Simulation summary

With r2SCAN, we obtain for ZnCdS₂ [Pmc2₁] a ρ_calc of 4.499 g/cc, an average nearest-neighbor distance of 2.387 angstrom, an average distance between Cd and its 4 nearest neighbours of 2.535 angstrom and an average distance between Zn and its 4 nearest neighbours of 2.348 angstrom. With r2SCAN, we obtain for Cs₂KRbS₂ [P-4m2] a ρ_calc of 3.044 g/cc, an average nearest-neighbor distance of 3.420 angstrom, an a of 5.597 angstrom, a unit cell dimension c of 7.914 angstrom and an average distance from the S site to its 8 nearest neighbors of 3.427 angstrom. Calculations on Sn2TeS3 [R-3m] with HSE06 yield a ρ_calc of 4.880 g/cc, an average nearest-neighbor distance of 2.634 angstrom, an a of 7.787 angstrom, a unit cell dimension c of 17.93 angstrom and an average distance between Te and its 3 nearest neighbours of 2.882 angstrom. With r2SCAN, we obtain for Zn₄HfSn₃O₁₂ [P-1] a ρ_calc of 7.412 g/cc, an average nearest-neighbor distance of 2.016 angstrom, an a of 5.298 angstrom, a lattice constant b of 5.344 angstrom, a unit cell dimension c of 7.818 angstrom and an average distance between Hf and its 6 nearest neighbours of 2.085 angstrom. With r2SCAN, we obtain for SrAg₃Si₂ [P6/mmm] a ρ_calc of 6.434 g/cc, an average nearest-neighbor distance of 2.768 angstrom, an a of 5.845 angstrom, a unit cell dimension c of 4.077 angstrom and an average distance from the Ag site to its 4 nearest neighbors of 2.646 angstrom. Calculations on KMgRhCl₆ [P312] with r2SCAN yield a ρ_calc of 2.625 g/cc, an average nearest-neighbor distance of 2.458 angstrom, an a of 6.279 angstrom, a unit cell dimension c of 7.022 angstrom and an average distance from the K site to its 6 nearest neighbors of 3.133 angstrom. Calculations on LaAuTe2 [Pnnm] with HSE06 yield a ρ_calc of 6.994 g/cc, an average nearest-neighbor distance of 2.767 angstrom, an a of 7.125 angstrom, a lattice constant b of 8.063 angstrom, a unit cell dimension c of 4.886 angstrom and an average distance from the Te site to the atoms in its nearest-neighbour shell of 2.610 angstrom. Calculations on BaCa2I6 [R-3m] with r²SCAN+rVV10 yield a ρ_calc of 4.136 g/cc, an average nearest-neighbor distance of 3.242 angstrom, an a of 4.648 angstrom, a unit cell dimension c of 63.02 angstrom and an average distance from the Ca site to its 6 nearest neighbors of 3.169 angstrom. Calculations on TiTaNb2N4 [P4mm] with r2SCAN yield a ρ_calc of 9.365 g/cc, an average nearest-neighbor distance of 2.175 angstrom, an a of 3.060 angstrom, a unit cell dimension c of 8.912 angstrom and an average distance from the Ti site to its 6 nearest neighbors of 2.178 angstrom. With r2SCAN, we obtain for Al₅NP₄ [R3m] a ρ_calc of 2.462 g/cc, an average nearest-neighbor distance of 2.223 angstrom, an a of 3.728 angstrom, a unit cell dimension c of 45.88 angstrom and an average distance from the Al site to the atoms in its nearest-neighbour shell of 2.283 angstrom. Calculations on Cl [Fmmm] (at 2 GPa) with r²SCAN+D3(BJ) (remark: doubtful) yield a ρ_calc of 2.361 g/cc. Experiment gives Cl2 (solid, Cmce) at ambient pressure a density of 2030 kg/m³ (solid at low temperature). With r2SCAN, we obtain for PtAu [P4/mmm] (3 + 3 superlattice) a ρ_calc of 19.87 g/cc, an average nearest-neighbor distance of 2.802 angstrom, an a of 2.837 angstrom, a unit cell dimension c of 12.22 angstrom, an average distance between Au and its 12 nearest neighbours of 2.890 angstrom and an average distance between Pt and its 12 nearest neighbours of 2.813 angstrom. Calculations on Fe₅CoTe₆ [R-3] with r2SCAN yield a ρ_calc of 7.574 g/cc, an average nearest-neighbor distance of 2.630 angstrom, an a of 7.344 angstrom, a unit cell dimension c of 15.54 angstrom, an average distance between Co and its 8 nearest neighbours of 2.729 angstrom and an average distance between Fe and its 8 nearest neighbours of 2.725 angstrom. Calculations on Sc6Co3NiZn2 [I4mm] with PBEsol yield a ρ_calc of 5.570 g/cc, an average nearest-neighbor distance of 2.698 angstrom, an a of 4.420 angstrom, a unit cell dimension c of 19.41 angstrom, an average distance between Co and its 8 nearest neighbours of 2.682 angstrom and an average distance between Ni and its 8 nearest neighbours of 2.688 angstrom. With r2SCAN, we obtain for Ta₂Ti₄CN₂ [C2] a ρ_calc of 8.577 g/cc, an average nearest-neighbor distance of 2.106 angstrom, an a of 5.233 angstrom, a lattice constant b of 9.130 angstrom, a unit cell dimension c of 4.809 angstrom and an angle β between the conventional lattice vectors a and c of 90.80 degrees. With r2SCAN, we obtain for BaCu₂Se₂ [I4₁/amd] a ρ_calc of 5.010 g/cc, an average nearest-neighbor distance of 2.465 angstrom, an a of 6.598 angstrom, a unit cell dimension c of 12.86 angstrom and an average distance from the Se site to its 2 nearest neighbors of 2.263 angstrom. With r2SCAN, we obtain for Sn6S2SeTe3 [C2/m] a ρ_calc of 5.976 g/cc, an average nearest-neighbor distance of 2.997 angstrom, an a of 7.513 angstrom, a lattice constant b of 13.02 angstrom, a unit cell dimension c of 7.467 angstrom and an angle β between the conventional lattice vectors a and c of 109.6 degrees. Calculations on SrAu₄P₂ [R-3m] with r2SCAN yield a ρ_calc of 11.10 g/cc, an average nearest-neighbor distance of 2.636 angstrom, an a of 4.453 angstrom, a unit cell dimension c of 24.50 angstrom and an average distance from the Au site to the atoms in its nearest-neighbour shell of 2.853 angstrom. With r2SCAN, we obtain for BaPd₂Au₄ [I4/mmm] a ρ_calc of 13.51 g/cc, an average nearest-neighbor distance of 2.817 angstrom, an a of 7.112 angstrom, a unit cell dimension c of 5.532 angstrom and an average distance from the Ba site to its 20 nearest neighbors of 3.496 angstrom. Calculations on La₂CaAl [P4mm] with PBEsol yield a ρ_calc of 4.648 g/cc, an average nearest-neighbor distance of 3.313 angstrom, an a of 3.636 angstrom, a unit cell dimension c of 9.317 angstrom and an average distance from the La site to its 13 nearest neighbors of 3.654 angstrom. With r2SCAN, we obtain for GaAl₃N₄ [Amm2] a ρ_calc of 4.024 g/cc, an average nearest-neighbor distance of 1.895 angstrom, an a of 3.114 angstrom, a lattice constant b of 6.227 angstrom, a unit cell dimension c of 8.798 angstrom and an average distance from the N site to its 4 nearest neighbors of 1.906 angstrom. Calculations on CuGa₃P₂S₂ [P-4m2] with HSE06 yield a ρ_calc of 4.202 g/cc, an average nearest-neighbor distance of 2.336 angstrom, an a of 3.815 angstrom, a unit cell dimension c of 10.83 angstrom and an average distance from the S site to its 4 nearest neighbors of 2.327 angstrom. With r2SCAN, we obtain for rock-salt CaO [Fm-3m] (-3% uniaxial strain along [110]) a ρ_calc of 3.406 g/cc, an average nearest-neighbor distance of 2.379 angstrom, a shortest Ca nearest-neighbour distance of 2.379 angstrom, a maximum first-shell bond length around calcium of 2.416 angstrom and a mean ε_trans of 0.670 %. In the lab, unstrained CaO (Fm-3m) shows a density of 3.35 g/cm³ (theoretical (fully dense)). Calculations on In₄AsP₃ [Cm] with r2SCAN yield a ρ_calc of 4.927 g/cc, an average nearest-neighbor distance of 2.568 angstrom, an a of 15.61 angstrom, a lattice constant b of 4.206 angstrom, a unit cell dimension c of 7.279 angstrom and an angle β between the conventional lattice vectors a and c of 117.8 degrees. Calculations on GeSn₃Te₃Se [Amm2] with r2SCAN yield a ρ_calc of 6.026 g/cc, an average nearest-neighbor distance of 2.918 angstrom, an a of 4.326 angstrom, a lattice constant b of 12.39 angstrom, a unit cell dimension c of 9.156 angstrom and an average distance from the Ge site to its 6 nearest neighbors of 3.112 angstrom. With r2SCAN, we obtain for Hf₆Mo₃TlIn₂ [Cmmm] a ρ_calc of 12.38 g/cc, an average nearest-neighbor distance of 2.914 angstrom, an a of 4.882 angstrom, a lattice constant b of 14.65 angstrom, a unit cell dimension c of 6.722 angstrom and an average distance between In and its 14 nearest neighbours of 3.218 angstrom. With PBEsol, we obtain for NaC₂O₂ [C2/m] a ρ_calc of 2.042 g/cc, an average nearest-neighbor distance of 1.484 angstrom, an a of 12.41 angstrom, a lattice constant b of 6.233 angstrom, a unit cell dimension c of 3.433 angstrom and an angle β between the conventional lattice vectors a and c of 104.5 degrees. Calculations on Ir₂PdGa [P4/mmm] with PBEsol yield a ρ_calc of 16.49 g/cc, an average nearest-neighbor distance of 2.638 angstrom, an a of 4.377 angstrom, a unit cell dimension c of 2.946 angstrom and an average distance from the Pd site to its 8 nearest neighbors of 2.638 angstrom. Calculations on CaGa2SiP2N2 [Fmm2] with r2SCAN yield a ρ_calc of 3.840 g/cc, an average nearest-neighbor distance of 2.042 angstrom, an a of 7.163 angstrom, a lattice constant b of 7.717 angstrom, a unit cell dimension c of 9.312 angstrom and a mean nearest-neighbour (NN) separation for nitrogen of 1.754 angstrom. With r²SCAN+D3(BJ), we obtain for NaGaSTe [P-3m1] a ρ_calc of 4.006 g/cc, an average nearest-neighbor distance of 2.690 angstrom, an a of 3.526 angstrom, a unit cell dimension c of 19.43 angstrom and an average distance from the Na site to its 4 nearest neighbors of 3.088 angstrom. With r2SCAN, we obtain for LaNi2PN [Cmcm] a ρ_calc of 7.295 g/cc, an average nearest-neighbor distance of 2.171 angstrom, an a of 3.640 angstrom, a lattice constant b of 11.18 angstrom, a unit cell dimension c of 6.743 angstrom and an average distance between P and its 6 nearest neighbours of 2.318 angstrom. Calculations on SrZn2GeP [I4mm] with r2SCAN yield a ρ_calc of 5.136 g/cc, an average nearest-neighbor distance of 2.639 angstrom, an a of 3.866 angstrom, a unit cell dimension c of 13.93 angstrom and an average distance from the Zn site to its 4 nearest neighbors of 2.525 angstrom.